Formula, Symmetry, Case, Method, Remark, Surface energy γ [J/m2]
La2Pd6In, P-3m1, "(10-11) surface, 15.5 Å film", PET-MAD-S 1.6 (machine-learned potential), -, 1.1
Hf2 Nb1 O8 Ti1(010), #65, 10.2 Å film, HSE06, doubtful: it includes the strain energy of another functional's geometry, 1.0
PtPdIn, C2/m, "(010) surface, 6.2 Å film", HSE06, doubtful: it includes the strain energy of another functional's geometry, 1.4
Ag8 In3(100), #12, 4.5 Å film, r²SCAN+D3(BJ)-ATM+SOC, doubtful: it includes the strain energy of another functional's geometry, 1.1